First-principles data

RPBE run on C14 Be₂Re (remark: not checked against measurements) finished: A_FS (sum of spin-up and spin-down) = 31.5 Å⁻², average Fermi velocity = 5.96 ×10⁵ m/s, g(E_F), electronic density of states per atom at the Fermi level = 0.362 states/(eV atom)
RPBE ΔSCF on r2SCAN+rVV10 geometries run on pristine Ru(0001), O atom (in C5O5W; bonded to C; one of 3 alike) of reacted W(CO)6 (split into C5O5W (on Ru) and CO (on Ru)), 0.99 nm⁻² coverage (remark: its lab check passed, but had no case like this; other products may be lower) finished: binding energy of the O 1s photoemission line (zero at the Fermi level, calibrated using one measured line) = 532.00 eV
BEEF-vdW on rev-vdW-DF2 geometries run on bare (0001)-oriented α-Al₂O₃ substrate, ordered monolayer of the thiol C6H5F9S (R-SH → RS* + H*, R = 1H,1H,2H,2H-perfluorohexyl, H* on a surface anion), grafting density 3.41 molecules/nm², 2 per simulation cell (remark: not checked against measurements) finished: reaction energy per molecule relative to the uncoated surface and gas-phase molecules (negative = favorable) = -1.69 eV
HSE06 on r2SCAN geometries run on amorphous In-Ga-Zn oxide (In:Ga:Zn = 4:1:1), O atom (bonded to 3 In and 1 Ga at 2.05 to 2.29 Å), defect-free, quenched sample 1 (remark: such values missed their lab check; a learned potential made the glass) finished: nuclear quadrupole coupling constant C_Q of ¹⁷O = -1.81 MHz
rev-vdW-DF2//r2SCAN+rVV10 run on initially bare monoclinic ZrO2(-111), after replacing 3.0 O per nm² by 2 Cl each, reaction O(surface) + 2 HCl(g) → 2 Cl(surface) + H2O(g), 1.33 nm² cell (remark: not checked against measurements) finished: integral reaction energy at this coverage, averaged from zero coverage = -1.59 eV, mean reaction energy between 1.5 nm⁻² and this coverage = -1.15 eV
HSE06 run on N on O's site in amorphous Ga2O3, at an O site originally bonded to Ga at 1.82 Å, Ga at 1.84 Å, Ga at 1.89 Å (remark: a learned potential made the glass; not checked against measurements, and a related check on crystals missed; a single hole may be bound too weakly; one site in one model) finished: donor ionization energy (0/+) = 0.96 eV, (-/0) defect level below the bottom of the conduction band = 1.46 eV, (0/+) defect level above the top of the valence band = 2.48 eV, acceptor ionization energy (-/0) = 1.98 eV
r2SCAN run on hexagonal dinickel silicide (remark: the lattice has imaginary phonons at 295 K in one or more functionals) finished: lattice parameter a = 3.869 angstrom, c = 4.927 angstrom [lab value: a = 3.805, c = 4.89 Å (θ (Ni2In type))]
ωB97M-V//ωB97X-D3(BJ) run on the gas-phase insertion Al(CH3)2Cl + SiH2 → Al(SiH2Cl)(CH3)2 finished: Eckart tunneling correction factor for the highest transition state at 100 °C = 1, Eckart tunneling correction factor for the highest transition state at 200 °C = 1, Eckart tunneling correction factor for the highest transition state at 300 °C = 1, Eckart tunneling correction factor for the highest transition state at 400 °C = 1
ωB97M-V/SMD//B3LYP-D4 run on HF₂⁻-induced Si–Si cleavage of Si(OH)₃-SiH₃ in water (cluster model for Si), 3 added explicit waters, c(etchant) = 1 mol/L, along the associative path (remark: this method missed its lab check) finished: electronic complexation energy (reactant complex minus separated reactants) = -56.4 kJ/mol, relative electronic energy of TS1 (Si–F bond forming, separated reactants = 0) = -24.3 kJ/mol, ΔE_elec of the intermediate (adduct) vs. separated reactants = -42.3 kJ/mol, electronic energy of the second transition state relative to the separated reactants (Si-Si breaks and H transfer) = -0.9 kJ/mol, electronic energy of the post-reaction complex with respect to the separated reactants = -176.8 kJ/mol
rev-vdW-DF2 run on Mo(CH2CHCH2)Cp(CO) adsorbed on Mo(110) (remark: some starts fell apart, so it may be short-lived) finished: nearest-neighbor distance from adsorbate Mo to surface Mo = 2.68 angstrom, shortest adsorbate-to-substrate C–Mo bond distance = 2.20 angstrom, shortest adsorbate-to-substrate H–Mo bond distance = 2.12 angstrom, shortest adsorbate-to-substrate O–Mo bond distance = 2.15 angstrom, d_max(C-C) within the adsorbate = 1.50 angstrom, maximum Mo–C bond distance in the adsorbate = 2.41 angstrom
r2SCAN+rVV10 run on HexSH adsorbed on W(110), with half a layer of O in threefold hollows (2×1), molecular adsorption, coverage 0.88 nm⁻² (remark: at best metastable, as a reacted form is lower in r2SCAN+rVV10) finished: shortest S(adsorbate)-W(surface) bond length = 2.42 angstrom, maximum change in S–C bond length upon adsorption = 0.018 angstrom, maximum change in S–H bond length upon adsorption = 0.013 angstrom
r2SCAN+rVV10 run on unsupported (011) nanosheet comprising 8 cationic layers of orthorhombic Pca21-HfO₂, polar axis c, in-plane lattice relaxed, with areas as cut, with 1 × (OH⁻ added on the positive face and H⁺ added on the negative face) per 37 Å² cell (remark: not checked against measurements) finished: mean cation Bader charge Q_B in cation layer 7 from the positively polarised surface = 2.67 e, mean cation Bader charge Q_B in cation layer 8 from the positively polarised surface = 2.61 e
r2SCAN on r2SCAN+rVV10 geometries run on bare cubic TaN(100), distorted, Cl atom (bonded to Ta of the surface; one of 4 alike) of reacted SiCl4 (split into Si (on N) and 4 × Cl (on Ta)), coverage 0.65 per nm² (remark: the thin slab distorts; the surface is metastable, as it has a lower form; other products may be lower) finished: Bader charge on Cl in the ground state = -0.65 e, Bader charge on Cl in the core-hole state, including the charge of the hole = -0.02 e, core-hole-induced increase in the adsorbate's Bader electron count (overestimates CT) = 0.43
LAK ΔSCF on r2SCAN geometries run on amorphous InGaZnO_x (In/Ga/Zn molar ratio 2/1/2), nearest metal to an H on metal at interstitial H (charge -1) (remark: not checked against measurements; a learned potential made the glass; some sites aren't minima in HSE06; some sites include a lasting rearrangement of the glass; most sites probably have a lower form) finished: dispersion (1 s.d.) of indium 3d core-level shifts among the 4 such sites occupied by indium = 0.27 eV
r2SCAN ΔSCF on r2SCAN+rVV10 geometries run on hydroxylated α-cristobalite SiO₂(101) (single silanols, 4.9 OH/nm²), surface O atom (bonded to Si, and to Si of the adsorbate; level with the adsorbate-free surface's top heavy atom) beside the adsorbed product of the step O-H* + SiMe3(NEt2) → O-SiMe2(NEt2)* + CH4, 0.61 nm⁻² coverage (remark: its lab check passed, but had no case like this; the product may have lower forms) finished: O 1s XPS peak position on a binding-energy scale zeroed at the adsorbate-free surface's vacuum level and calibrated with one measured line = 537.59 eV, ΔBE(O 1s) vs. the substrate peak = -0.38 eV, initial-state O 1s chemical shift referenced to the substrate signal = -0.28 eV, O 1s final-state shift vs. the substrate line = -0.10 eV
PBEsol on HSE06 geometries run on InGaZnO4 (space group P2/m), Mg on Zn's site next to Zn on Ga's site, Ga and Zn ordered in rows, charge 0, spin 1/2, about C1 symmetry, nucleus: O with 3 Zn at 1.98 to 1.99 Å and 1 Ga at 2.00 Å, 2.63 Å from the atom with the most spin finished: ¹⁷O Fermi contact term = -2.42 MHz, anisotropic ¹⁷O hyperfine coupling constant b (A∥ = a + 2b) = -12.1 MHz, nuclear quadrupole coupling constant of ¹⁷O = -1.70 MHz, integrated spin magnetization in the atom's Voronoi volume = 0.073 electrons
r2SCAN run on Cu (space group Fm-3m), Au migration by the vacancy mechanism, path: the lowest for long-range travel, on Cu's site, paired with a vacancy of Cu (remark: a rival form or path lies close; the same calculation in PBEsol missed its lab check) finished: lowest principal value of the migration dipole tensor, P_saddle − ⟨P_ground⟩ with the ground state averaged over its orientations (positive when it dilates the lattice) = -3.0 eV, intermediate principal component of the activation elastic dipole, saddle point minus orientation-averaged ground state (positive if it expands the crystal) = 0.8 eV, ΔP_max, largest principal elastic dipole of the transition state after subtracting the orientation-averaged ground-state dipole (positive for dilatation of the crystal) = 5.4 eV
ωB97M-V//PBE0-D3(BJ) run on gas-phase reaction Nb(NtBu)H(NEt2)2 → Nb(NtBu)(NEt2) + HNEt2 (remark: not checked against measurements; the saddle lies below the separated products; the products need a change of spin) finished: enthalpy of activation, ΔH‡, at T = 298 K for one step = 218.7 kJ/mol, ΔG‡ (298 K, 1 bar), one step = 218 kJ/mol, ΔG‡ (500 K, 1 bar), one step = 218 kJ/mol, ΔG‡ (700 K, 1 bar), one step = 219 kJ/mol
transition-state theory on RPBE run on a single Ru adatom on Co(0001) with Bi in a quarter of its top layer (remark: not checked against measurements; the adatom is metastable, as it's lower once it enters or rearranges the surface; the added element's arrangement is assumed; the prefactor is assumed, and may be tenfold off) finished: exchange rate per path with a surface atom at 25 °C = 33000 s⁻¹, exchange rate per path with a surface atom at 100 °C = 1.2e+06 s⁻¹, exchange rate per path with a surface atom at 250 °C = 7.3e+07 s⁻¹, exchange rate per path with a surface atom at 400 °C = 7.1e+08 s⁻¹
B2GP-PLYP-D3(BJ)//ωB97X-D3(BJ) run on gas-phase dissociation AlCl3(PMe3) → AlCl3 + PMe3 (remark: not checked against measurements) finished: energy required to break the bond at T = 0 K = 1.66 eV
scalar-relativistic Hartree-Fock run on homonuclear pair of neutral manganese atoms in isolation, most stable electronic state found, E = 0 for the dissociated atoms (remark: not checked against measurements) finished: interatomic potential at 1.8 Å = 6.442 eV, interatomic potential at 2 Å = 3.951 eV, interatomic potential at 2.2 Å = 2.478 eV, interatomic potential at 2.4 Å = 1.460 eV
PBE0-D3(BJ)//ωB97X-D3(BJ) run on gaseous Ru(O)H⁻, triplet, anion of: hydridooxoruthenium (remark: a ground state's spin is unsure) finished: electronic energy of the quintet relative to the triplet = 0.14 eV
r2SCAN+rVV10//rev-vdW-DF2 run on OH overlayer on RhAl(110) with both Al and Rh exposed, slab cell with a surface area of 1.01 nm² (remark: not checked against measurements; the surface itself rearranges; may be far too high, as forms that rebuild the surface were set aside) finished: adlayer formation energy per adsorbate at 15.8/nm², with gaseous H₂O and H₂ as reference states = -0.66 eV
r2SCAN run on amorphous InGaZnO_x (In/Ga/Zn molar ratio 5/1/3), O atom (bonded to 2 In and 2 Zn; 3.38 Å from the defect) at interstitial H (charge +1; as a hydroxyl; nearest metals Ga at 2.4 Å, Zn at 2.5 Å, Zn at 2.6 Å, Zn at 3.1 Å and Ga at 3.2 Å) (remark: not checked against measurements; a learned potential made the glass; includes a lasting rearrangement of the glass; without the cell's charged background, about 0.2 eV higher per unit of positive charge; with the core hole its sign may differ) finished: O 1s XPS binding energy shift (initial-state approximation) referenced to the mean of all O sites in the defect-free film = 0.28 eV, initial-state oxygen 1s core-electron binding energy minus that of the same atom without the defect = 0.01 eV